Relaxed structures from a DFT study of interstitial W in Al7BN8 (Cm)

They can include metastable forms and reference structures, such as a clean host or a free molecule. Learned potentials proposed many of the starting structures, and made any amorphous part.

A periodic cell (Al105B15N120W, charge +6), relaxed in r2SCAN with forces of up to 0.30 eV/Å left:
241
Lattice="9.7746 -9.1373 5.2844 -9.7746 -9.1373 -5.2844 4.8652 -9.1373 -10.5552" pbc="T T T"
N -1.835 -19.825 -13.237
Al -4.846 -16.639 -13.158
Al 0.097 -16.716 -13.121
N -1.834 -16.767 -12.999
N 0.765 -21.316 -12.299
N 0.63 -18.256 -12.279
N -4.236 -15.169 -12.282
N 0.83 -15.196 -12.272
N -3.953 -18.031 -12.184
Al -2.408 -15.088 -12.242
B -2.465 -17.712 -11.984
N 2.941 -21.309 -10.692
N 3 -15.217 -10.667
N -1.925 -12.178 -10.682
N 3.131 -24.353 -10.552
N -1.895 -18.154 -10.648
Al -4.908 -15.21 -10.57
Al -0.064 -12.176 -10.564
Al 0.164 -21.314 -10.509
N 3.129 -18.257 -10.543
Al 0.014 -18.233 -10.547
N -1.782 -15.194 -10.519
Al 0.071 -15.232 -10.544
N 3.172 -12.155 -10.346
Al 2.33 -10.503 -9.864
Al 2.482 -22.868 -9.656
Al 2.483 -19.748 -9.654
Al 2.488 -16.786 -9.652
Al 2.345 -13.776 -9.742
N -4.285 -13.721 -9.662
N 5.508 -25.935 -9.62
N 5.485 -22.812 -9.642
N 5.481 -19.816 -9.642
N 0.592 -19.743 -9.649
N -4.295 -16.704 -9.624
N 0.616 -16.739 -9.631
N 5.505 -16.697 -9.625
Al -2.422 -16.634 -9.559
Al -2.425 -13.707 -9.642
N 0.549 -13.669 -9.619
N 5.568 -13.667 -9.59
N 0.556 -10.679 -9.623
N 5.601 -10.698 -9.603
W 4.029 -12.04 -8.564
N 3.187 -10.527 -8.054
Al 4.93 -22.817 -7.872
Al 0.058 -19.8 -7.867
Al 4.93 -19.803 -7.872
Al 4.93 -16.835 -7.874
Al 0.067 -16.741 -7.854
Al -4.805 -13.707 -7.9
N 7.917 -13.668 -7.943
N -6.718 -10.785 -7.869
Al -4.803 -10.659 -7.897
N 3.017 -22.955 -7.817
N 7.945 -22.666 -7.803
N 7.944 -19.955 -7.804
N 3.016 -19.657 -7.813
N 3.044 -16.866 -7.824
Al 9.861 -16.774 -7.841
N -1.845 -16.606 -7.765
Al 6.047 -13.91 -7.827
N -1.88 -13.828 -7.795
Al -0.011 -13.754 -7.848
N 2.948 -13.443 -7.754
N -1.849 -10.551 -7.79
Al 0.039 -10.649 -7.833
Al 6.097 -10.396 -7.829
N 3.04 -7.438 -7.827
N 7.929 -16.715 -7.719
B -7.252 -12.185 -7.273
N 5.579 -12.145 -7.128
N 0.642 -21.316 -7.024
Al 2.477 -21.311 -7.01
N 5.707 -21.31 -7.031
B 7.333 -21.311 -7.02
Al 7.362 -18.395 -6.96
N 0.818 -18.267 -7.029
B 2.435 -18.303 -7.001
N 5.533 -18.311 -6.998
N 10.601 -18.287 -6.989
Al 2.489 -15.317 -6.959
N -4.071 -15.235 -7.035
B -2.451 -15.236 -6.99
N 0.666 -15.216 -6.99
N 10.399 -15.236 -6.997
N -4.239 -12.183 -7.043
Al -2.407 -12.184 -6.989
Al 7.655 -12.173 -6.96
N 0.684 -9.161 -6.997
N -4.059 -9.134 -7.035
B -2.437 -9.132 -6.987
Al 2.504 -9.01 -6.994
N 10.489 -21.312 -6.936
N 5.806 -15.432 -6.905
N 0.767 -12.231 -6.937
B 7.303 -15.754 -6.713
B 2.184 -12.508 -6.669
N 12.789 -18.212 -5.456
N -6.82 -12.192 -5.526
N 2.975 -18.264 -5.428
N 7.877 -15.338 -5.367
N -1.938 -15.226 -5.395
N 2.929 -12.233 -5.41
N -1.931 -9.135 -5.393
N 2.973 -6.103 -5.43
N 3.13 -21.318 -5.294
Al 5.003 -21.316 -5.282
Al 0.118 -18.268 -5.276
Al 4.871 -18.288 -5.283
Al 9.83 -18.253 -5.26
Al 9.787 -15.256 -5.265
Al -0.035 -15.235 -5.267
N 3.124 -15.219 -5.262
Al -4.817 -12.189 -5.342
Al 4.864 -12.193 -5.315
N 3.124 -9.165 -5.291
Al -9.737 -9.139 -5.285
N -6.596 -9.064 -5.305
Al -4.707 -9.074 -5.291
Al -0.026 -9.135 -5.274
Al 0.122 -6.095 -5.28
N 7.984 -18.299 -5.235
Al 4.981 -15.26 -5.207
N -1.832 -12.184 -5.243
Al 0.017 -12.187 -5.172
N 8.029 -12.177 -5.227
Al 4.979 -9.106 -5.212
Al -6.923 -10.624 -4.505
N 0.613 -19.814 -4.397
Al 2.489 -19.823 -4.431
N 5.495 -19.777 -4.373
Al 7.358 -19.79 -4.35
Al -2.396 -16.799 -4.371
N 10.392 -16.751 -4.35
N 0.604 -16.725 -4.362
Al 2.48 -16.737 -4.374
Al 12.264 -16.68 -4.378
N -4.348 -13.697 -4.387
Al -2.428 -13.688 -4.362
N 5.498 -13.675 -4.412
Al 7.383 -13.697 -4.353
N 10.365 -13.748 -4.366
N -4.348 -10.672 -4.393
Al -2.424 -10.675 -4.364
N 5.485 -10.697 -4.419
Al 7.374 -10.663 -4.353
N 0.576 -10.638 -4.355
Al 2.442 -10.617 -4.353
Al -7.252 -7.601 -4.363
Al -2.385 -7.559 -4.361
N 0.604 -7.641 -4.366
Al 2.481 -7.644 -4.385
N 0.612 -4.549 -4.397
Al 2.489 -4.542 -4.434
Al 7.353 -16.858 -4.276
N 5.482 -16.797 -4.337
Al 2.448 -13.795 -4.291
N 0.58 -13.737 -4.342
N -4.274 -7.556 -4.347
Al 0.079 -16.765 -2.579
Al 9.847 -16.767 -2.573
Al 4.943 -16.734 -2.569
Al -4.785 -13.722 -2.586
Al 0.042 -13.698 -2.558
Al 4.963 -13.71 -2.588
Al 9.835 -13.698 -2.582
Al 0.046 -10.663 -2.567
Al 4.95 -10.655 -2.596
Al -4.77 -10.633 -2.587
Al 0.08 -7.593 -2.579
Al 4.935 -7.633 -2.573
Al 0.08 -4.602 -2.635
Al -4.778 -4.528 -2.582
N 3.054 -4.444 -2.589
N -1.848 -16.879 -2.534
N 7.937 -16.898 -2.481
N 3.033 -16.615 -2.54
N 3.043 -13.833 -2.513
N -1.885 -13.573 -2.528
N 7.916 -13.592 -2.534
N -1.885 -10.777 -2.528
N 7.914 -10.77 -2.536
N 3.031 -10.54 -2.546
N 3.026 -7.752 -2.548
N -1.845 -7.459 -2.512
N -1.822 -4.683 -2.503
N 0.879 -3.044 -1.914
N 5.708 -12.18 -1.758
N 0.68 -18.292 -1.711
Al 2.514 -18.257 -1.747
Al -2.388 -15.227 -1.712
N 0.823 -15.232 -1.736
B 2.451 -15.226 -1.713
N 5.544 -15.222 -1.724
Al 7.385 -15.227 -1.692
N 10.591 -15.233 -1.749
B 12.217 -15.193 -1.732
B -2.437 -12.177 -1.721
N 0.643 -12.18 -1.724
Al 2.488 -12.179 -1.704
B 7.332 -12.181 -1.728
Al -2.382 -9.12 -1.706
N 0.818 -9.13 -1.742
B 2.444 -9.139 -1.731
N 5.536 -9.146 -1.729
Al 7.377 -9.138 -1.694
B -2.417 -6.089 -1.744
N 0.673 -6.068 -1.704
Al 2.509 -6.109 -1.749
Al -2.314 -3.043 -1.724
N 2.986 -15.214 -0.117
N 7.867 -12.181 -0.14
N 2.982 -9.151 -0.127
Al 0.947 -3.056 -0.138
Al 0.146 -15.224 0.018
Al 4.889 -15.196 -0.001
N 8.024 -15.221 0.029
Al -0.009 -12.177 -0.004
N 3.145 -12.178 0.006
Al 5.02 -12.179 0.01
Al 9.766 -12.181 -0.024
Al 4.883 -9.167 -0.006
Al 0.144 -9.129 0.016
N 8.02 -9.14 0.026
N 3.176 -6.164 -0.024
Al 5.06 -6.151 -0.007
Al 0.027 -6.068 0.01
Al 2.823 -4.618 0.791
Al 2.503 -13.652 0.906
N 5.517 -13.713 0.928
Al 7.391 -13.722 0.9
Al 2.5 -10.705 0.905
N 5.516 -10.646 0.927
Al 7.391 -10.639 0.9
N 5.491 -7.67 0.934
Al 2.515 -7.623 0.914
Al 9.855 -10.623 2.648
Al 4.998 -10.683 2.701
N 7.955 -10.539 2.775
B 7.364 -9.09 3.53

A periodic cell (Al105B15N120W, charge -1, atomic moments summing to 0.9 μB), relaxed in r2SCAN:
241
Lattice="9.7746 -9.1373 5.2844 -9.7746 -9.1373 -5.2844 4.8652 -9.1373 -10.5552" pbc="T T T"
Al 0.056 -22.851 -13.131
Al 0.056 -19.791 -13.131
N -1.869 -19.679 -13.077
N -1.852 -16.882 -13.063
Al 0.061 -16.769 -13.144
Al -4.842 -16.721 -13.123
Al 0.056 -13.693 -13.147
N 0.801 -21.321 -12.285
N 0.645 -18.276 -12.272
B -2.426 -18.238 -12.252
N -4.235 -15.212 -12.275
Al -2.396 -15.221 -12.272
N 0.802 -15.236 -12.311
N 2.975 -15.277 -10.765
N 2.977 -21.32 -10.679
N -1.889 -18.261 -10.675
N -1.915 -12.183 -10.675
Al -0.001 -18.273 -10.553
Al -4.901 -15.216 -10.559
Al 0.106 -15.244 -10.556
Al -0.015 -12.183 -10.555
N 3.111 -24.36 -10.525
Al 0.098 -21.321 -10.539
N 3.111 -18.28 -10.525
N -1.765 -15.227 -10.546
N 3.12 -12.183 -10.516
Al 2.478 -13.771 -9.761
Al 2.478 -10.595 -9.76
Al -2.417 -13.741 -9.657
N 0.605 -13.701 -9.661
N 5.542 -13.734 -9.678
N 0.605 -10.665 -9.661
N 5.542 -10.633 -9.678
N 5.465 -25.931 -9.613
Al 2.483 -22.864 -9.644
N 5.485 -22.82 -9.636
N 0.598 -19.779 -9.636
Al 2.483 -19.777 -9.644
N 5.484 -19.821 -9.636
N 0.61 -16.773 -9.635
Al 2.489 -16.79 -9.633
N -4.273 -16.704 -9.634
Al -2.398 -16.715 -9.645
N 5.465 -16.71 -9.613
N -4.289 -13.722 -9.643
N 3.179 -14.008 -8.044
N 3.179 -10.358 -8.043
Al 4.948 -22.844 -7.86
Al 0.058 -19.816 -7.857
Al 4.948 -19.797 -7.86
Al 9.83 -19.811 -7.862
Al 0.061 -16.757 -7.857
Al 9.836 -16.735 -7.859
Al -0.003 -13.771 -7.892
Al 5.043 -13.796 -7.903
Al -4.801 -13.686 -7.858
Al -4.801 -10.679 -7.857
Al -0.002 -10.595 -7.892
Al 5.043 -10.571 -7.903
N 3.032 -22.943 -7.803
N 7.914 -22.709 -7.804
N 7.914 -19.932 -7.804
N 3.032 -19.698 -7.804
N 3.019 -16.97 -7.772
Al 4.932 -16.783 -7.839
N -1.852 -16.637 -7.807
N 7.923 -16.622 -7.778
N -1.896 -13.87 -7.819
N 7.905 -13.825 -7.792
N -6.725 -10.807 -7.801
N -1.896 -10.495 -7.819
N 3.019 -7.396 -7.772
W 2.625 -12.184 -7.2
N 0.484 -12.183 -7.105
N 0.649 -21.321 -6.991
Al 2.488 -21.321 -6.978
N 5.703 -21.32 -7.013
B 7.334 -21.32 -7.003
N 10.42 -21.321 -6.989
N 0.809 -18.293 -7.015
B 2.455 -18.303 -7.011
N 5.539 -18.292 -6.99
Al 7.378 -18.282 -6.987
N 10.576 -18.269 -7.027
Al 2.491 -15.331 -6.951
N 5.737 -15.274 -6.988
B 7.348 -15.266 -6.968
N -4.072 -15.226 -7.013
B -2.451 -15.225 -7.011
N 0.649 -15.244 -6.994
N 10.42 -15.228 -6.987
B -7.298 -12.183 -7.017
N -4.194 -12.183 -6.996
Al -2.335 -12.183 -6.975
N 5.453 -12.184 -7.039
Al 7.343 -12.184 -6.987
N -4.072 -9.14 -7.012
B -2.451 -9.141 -7.011
N 0.649 -9.122 -6.994
N 5.737 -9.093 -6.988
Al 2.491 -9.036 -6.951
N 12.749 -18.227 -5.48
N 2.977 -18.31 -5.394
N -1.912 -15.228 -5.407
N 7.885 -15.243 -5.39
N -6.752 -12.183 -5.417
B 2.809 -12.184 -5.362
N -1.912 -9.137 -5.407
N 2.977 -6.056 -5.394
N 3.129 -21.32 -5.257
Al 5.001 -21.32 -5.261
Al 0.121 -18.285 -5.26
Al 4.874 -18.287 -5.274
N 8.01 -18.276 -5.261
Al 9.88 -18.259 -5.272
Al -0.016 -15.237 -5.277
Al 9.773 -15.231 -5.268
Al -4.856 -12.183 -5.283
Al 0.187 -12.183 -5.266
N 7.989 -12.183 -5.262
N -6.624 -9.145 -5.25
Al -4.749 -9.139 -5.256
Al -0.016 -9.129 -5.277
Al 0.121 -6.081 -5.26
N 3.133 -15.291 -5.211
Al 5.009 -15.25 -5.243
N -1.738 -12.183 -5.231
Al 4.897 -12.183 -5.205
N 3.133 -9.075 -5.211
Al 5.009 -9.116 -5.243
N 0.61 -19.831 -4.36
Al 2.492 -19.843 -4.359
N 5.486 -19.781 -4.359
Al 7.358 -19.762 -4.373
Al -2.391 -16.781 -4.384
Al 7.378 -16.788 -4.359
N 0.611 -16.742 -4.357
N 10.385 -16.731 -4.35
N -4.265 -13.682 -4.351
Al -2.377 -13.67 -4.36
N 5.529 -13.723 -4.36
Al 7.385 -13.691 -4.363
N 10.372 -13.724 -4.351
N -4.265 -10.684 -4.351
Al -2.376 -10.696 -4.359
Al 7.386 -10.676 -4.363
Al -7.233 -10.645 -4.385
N 5.529 -10.644 -4.36
N -4.266 -7.594 -4.361
Al -2.391 -7.585 -4.384
N 0.611 -7.624 -4.357
N 0.611 -4.535 -4.36
Al 2.492 -4.523 -4.359
Al 2.494 -16.788 -4.336
N 5.502 -16.799 -4.349
Al 12.264 -16.713 -4.349
N 0.587 -13.765 -4.32
N 0.587 -10.601 -4.32
Al -7.285 -7.679 -4.336
Al 2.494 -7.578 -4.337
Al 2.452 -13.924 -4.143
Al 2.452 -10.442 -4.143
N 3.205 -12.183 -3.988
Al 0.07 -16.774 -2.578
Al 4.951 -16.754 -2.57
Al 9.836 -16.746 -2.572
Al 4.914 -13.738 -2.589
Al 9.832 -13.688 -2.572
Al 4.915 -10.628 -2.588
Al 0.07 -7.592 -2.578
Al 4.951 -7.611 -2.57
Al 0.07 -4.573 -2.586
N -1.85 -16.868 -2.547
N 7.923 -16.866 -2.522
N 3.043 -16.704 -2.5
Al 0.057 -13.708 -2.546
N -1.853 -13.579 -2.504
N 7.92 -13.577 -2.52
N -1.853 -10.788 -2.504
N 7.92 -10.789 -2.52
Al 0.057 -10.659 -2.546
N 3.043 -7.662 -2.5
N -1.849 -7.498 -2.547
N -1.846 -4.688 -2.539
N 3.049 -4.421 -2.516
N 3.014 -14.045 -2.343
N 3.015 -10.321 -2.342
Al 2.541 -12.183 -1.834
N 5.678 -12.183 -1.757
N 0.665 -18.289 -1.725
Al 2.506 -18.312 -1.689
N 0.792 -15.267 -1.7
Al -2.379 -15.229 -1.703
N 5.543 -15.24 -1.707
Al 7.378 -15.224 -1.703
N 10.583 -15.211 -1.731
B 12.229 -15.2 -1.726
B -2.428 -12.183 -1.711
N 0.681 -12.184 -1.732
B 7.322 -12.183 -1.735
Al -2.379 -9.137 -1.703
N 0.792 -9.099 -1.701
N 5.543 -9.125 -1.707
Al 7.378 -9.141 -1.704
B -2.422 -6.125 -1.749
N 0.664 -6.077 -1.726
Al 2.506 -6.055 -1.689
Al -2.378 -3.045 -1.715
N 0.827 -3.046 -1.742
B 2.462 -15.28 -1.63
B 2.462 -9.086 -1.63
N 7.855 -12.183 -0.129
Al 0.01 -18.276 -0.014
N 2.973 -15.283 -0.038
Al 0.121 -15.24 0.041
Al 4.872 -15.24 0.008
N 8.02 -15.224 0.022
Al 0.023 -12.183 -0.011
N 3.124 -12.183 -0.027
Al 4.997 -12.184 0.004
Al 9.755 -12.183 0.004
Al 0.121 -9.127 0.041
N 2.973 -9.084 -0.039
Al 4.872 -9.126 0.008
N 8.02 -9.142 0.022
Al 0.01 -6.091 -0.015
N 3.151 -6.085 0.034
Al 5.025 -6.09 0.028
Al 0.155 -3.046 0.019
Al 2.503 -13.672 0.893
N 5.492 -13.73 0.913
Al 7.372 -13.734 0.904
Al 2.503 -10.694 0.892
N 5.492 -10.637 0.913
Al 7.372 -10.632 0.904
Al 2.489 -7.55 0.949
N 5.509 -7.635 0.924
Al 2.542 -4.585 0.899
Al 9.844 -10.656 2.699
N 7.928 -10.54 2.745
B 7.353 -9.104 3.535

A periodic cell (Al105B15N120W, charge +1, atomic moments summing to 0.8 μB), relaxed in r2SCAN with forces of up to 0.15 eV/Å left:
241
Lattice="9.7746 -9.1373 5.2844 -9.7746 -9.1373 -5.2844 4.8652 -9.1373 -10.5552" pbc="T T T"
Al 0.026 -22.858 -13.126
Al 0.024 -19.785 -13.126
N -1.901 -19.681 -13.086
N -1.85 -16.869 -13.076
Al 0.063 -16.76 -13.14
Al -4.836 -16.709 -13.139
Al 0.058 -13.688 -13.131
N 0.781 -21.321 -12.294
N 0.636 -18.276 -12.274
B -2.421 -18.2 -12.251
N -4.242 -15.212 -12.276
Al -2.402 -15.22 -12.269
N 0.807 -15.229 -12.299
N 2.952 -21.32 -10.682
N -1.884 -18.25 -10.674
N 2.97 -15.245 -10.716
N -1.937 -12.183 -10.664
Al 4.855 -21.32 -10.557
Al 0.002 -18.264 -10.552
Al -4.926 -15.232 -10.567
Al 0.104 -15.243 -10.56
N 3.115 -24.361 -10.534
Al 0.112 -21.32 -10.532
N 3.115 -18.279 -10.534
N -1.771 -15.228 -10.544
Al -0.038 -12.183 -10.543
N 3.131 -12.183 -10.498
Al -2.482 -13.751 -9.686
N -4.337 -13.73 -9.662
Al 2.474 -13.723 -9.69
N 5.573 -13.735 -9.704
Al 2.474 -10.642 -9.692
N 5.574 -10.631 -9.705
N 5.47 -25.917 -9.63
Al 2.477 -22.872 -9.643
N 5.477 -22.815 -9.636
N 0.591 -19.772 -9.633
Al 2.477 -19.768 -9.643
N 5.476 -19.826 -9.635
N 0.607 -16.767 -9.631
Al 2.488 -16.788 -9.648
N -4.293 -16.718 -9.637
Al -2.411 -16.714 -9.643
N 5.47 -16.724 -9.63
N 0.589 -13.699 -9.632
N 0.589 -10.666 -9.633
Al -0.168 -13.889 -7.961
N 3.298 -13.939 -7.977
Al -0.169 -10.475 -7.962
N 3.299 -10.426 -7.979
Al 4.938 -22.845 -7.859
Al 4.938 -19.794 -7.859
Al 0.053 -16.77 -7.858
Al 4.938 -16.793 -7.854
Al 9.838 -16.744 -7.857
Al 5.202 -13.827 -7.926
Al -4.815 -13.693 -7.864
Al -4.814 -10.671 -7.863
Al 5.206 -10.538 -7.926
N 3.023 -22.956 -7.801
N 7.912 -22.711 -7.791
N 7.912 -19.929 -7.791
Al 0.068 -19.813 -7.846
Al 9.832 -19.815 -7.847
N 3.022 -19.684 -7.801
N 3.021 -16.939 -7.792
N -1.868 -16.643 -7.801
N 7.925 -16.634 -7.793
N -2.008 -13.931 -7.843
N 7.874 -13.827 -7.799
N -6.736 -10.785 -7.811
N -2.008 -10.435 -7.843
N 3.022 -7.426 -7.792
N -0.128 -12.182 -7.083
B 1.217 -12.179 -7.137
W 3.098 -12.18 -7.075
N 0.649 -21.32 -6.988
Al 2.482 -21.32 -6.983
N 5.691 -21.32 -7.015
B 7.319 -21.32 -6.998
N 10.421 -21.32 -6.964
N 0.809 -18.28 -7.012
B 2.444 -18.29 -7.005
N 5.532 -18.29 -6.991
Al 7.372 -18.282 -6.985
N 10.581 -18.274 -7.015
N -4.117 -15.256 -7.015
B -2.508 -15.256 -7.036
Al 2.487 -15.324 -6.986
N 5.758 -15.303 -6.979
B 7.355 -15.3 -6.969
N 0.638 -15.222 -7.011
N 10.411 -15.228 -6.989
B -7.306 -12.183 -7.025
N -4.202 -12.183 -7.018
Al -2.332 -12.183 -6.991
N 5.471 -12.183 -6.982
Al 7.379 -12.185 -6.973
N -4.117 -9.109 -7.015
B -2.508 -9.108 -7.034
N 0.638 -9.142 -7.011
N 5.759 -9.062 -6.978
Al 2.487 -9.041 -6.986
N 2.957 -18.268 -5.401
N 12.745 -18.257 -5.432
N 7.891 -15.253 -5.389
N -1.935 -15.223 -5.401
N -6.748 -12.184 -5.444
N -1.936 -9.143 -5.402
N 2.957 -6.098 -5.401
N 3.103 -21.32 -5.259
Al 4.966 -21.32 -5.269
Al 0.121 -18.274 -5.253
Al 4.848 -18.27 -5.282
N 8.003 -18.275 -5.259
Al 9.878 -18.26 -5.276
Al -0.037 -15.22 -5.284
N 3.125 -15.206 -5.26
Al 9.776 -15.239 -5.268
Al -4.855 -12.183 -5.306
N 3.124 -9.16 -5.26
N -6.639 -9.11 -5.277
Al -4.776 -9.11 -5.263
Al -0.037 -9.145 -5.284
Al 0.12 -6.092 -5.254
Al 5.014 -15.236 -5.243
N -1.919 -12.183 -5.174
N 7.994 -12.183 -5.245
Al 5.013 -9.129 -5.243
Al -0.083 -12.183 -5.146
Al 5.071 -12.183 -5.111
N 3.218 -12.183 -5.028
N 0.605 -19.82 -4.36
Al 2.486 -19.827 -4.366
N 5.438 -19.772 -4.377
Al 7.293 -19.751 -4.402
Al -2.397 -16.784 -4.371
N 5.482 -16.785 -4.352
Al 7.364 -16.788 -4.358
N 0.603 -16.708 -4.371
Al 2.483 -16.713 -4.365
Al 12.263 -16.714 -4.364
N -4.338 -13.701 -4.351
N 0.594 -13.709 -4.371
N -4.338 -10.665 -4.351
N 0.593 -10.656 -4.371
Al -7.199 -10.635 -4.427
N 0.603 -7.657 -4.371
Al 2.483 -7.652 -4.365
Al -7.284 -7.644 -4.367
N -4.274 -7.58 -4.355
Al -2.397 -7.581 -4.37
N 0.605 -4.546 -4.36
Al 2.485 -4.538 -4.365
N 10.382 -16.736 -4.347
Al -2.47 -13.703 -4.337
Al 2.483 -13.75 -4.294
N 5.575 -13.741 -4.313
Al 7.436 -13.709 -4.338
N 10.366 -13.731 -4.348
Al -2.471 -10.664 -4.337
Al 7.436 -10.658 -4.339
Al 2.481 -10.616 -4.294
N 5.575 -10.625 -4.314
Al 0.068 -16.756 -2.589
Al 4.933 -16.726 -2.575
Al 9.827 -16.733 -2.574
Al 0.053 -13.697 -2.57
Al 4.962 -13.728 -2.553
Al 9.843 -13.69 -2.562
Al 0.052 -10.668 -2.57
Al 4.962 -10.637 -2.553
Al 0.067 -7.609 -2.589
Al 4.933 -7.639 -2.576
Al 0.074 -4.58 -2.585
N -1.848 -16.87 -2.532
N 7.906 -16.86 -2.516
N 3.025 -16.613 -2.526
N 3.035 -13.856 -2.479
N -1.862 -13.583 -2.515
N 7.936 -13.578 -2.498
N -1.862 -10.783 -2.515
N 7.936 -10.787 -2.498
N 3.035 -10.51 -2.479
N 3.025 -7.752 -2.527
N -1.849 -7.497 -2.531
N -1.844 -4.691 -2.517
N 3.038 -4.443 -2.526
N 0.827 -3.046 -1.751
N 0.662 -18.266 -1.736
Al 2.501 -18.269 -1.718
Al -2.387 -15.231 -1.704
N 0.813 -15.225 -1.738
B 2.453 -15.224 -1.706
N 5.539 -15.233 -1.693
Al 7.378 -15.219 -1.688
N 10.583 -15.223 -1.728
B 12.219 -15.212 -1.721
B -2.442 -12.183 -1.719
N 0.653 -12.183 -1.722
Al 2.497 -12.183 -1.69
N 5.704 -12.182 -1.731
B 7.344 -12.183 -1.703
Al -2.388 -9.136 -1.704
N 0.813 -9.141 -1.738
B 2.452 -9.142 -1.706
N 5.539 -9.133 -1.694
Al 7.378 -9.146 -1.688
B -2.421 -6.102 -1.729
N 0.661 -6.1 -1.736
Al 2.501 -6.097 -1.718
Al -2.373 -3.045 -1.696
N 2.972 -15.23 -0.103
N 7.862 -12.183 -0.111
N 2.973 -9.136 -0.103
Al 0.011 -18.271 -0.023
Al 0.128 -15.225 0.02
Al 4.874 -15.225 0.018
N 8.02 -15.228 0.034
N 3.135 -12.183 0.032
Al 5.014 -12.183 0.032
Al 9.762 -12.183 0.011
Al 0.128 -9.141 0.02
Al 4.874 -9.141 0.017
N 8.02 -9.137 0.034
Al 0.011 -6.094 -0.022
N 3.136 -6.119 0.007
Al 4.998 -6.119 0.021
Al 0.165 -3.045 0.007
Al 2.494 -13.671 0.92
N 5.499 -13.727 0.932
Al 7.381 -13.736 0.923
Al 2.494 -10.694 0.92
N 5.499 -10.638 0.932
Al 7.381 -10.629 0.922
Al 2.491 -7.585 0.917
N 5.501 -7.648 0.928
Al 2.575 -4.594 0.858
Al 9.849 -10.648 2.7
N 7.931 -10.537 2.767
B 7.354 -9.126 3.554
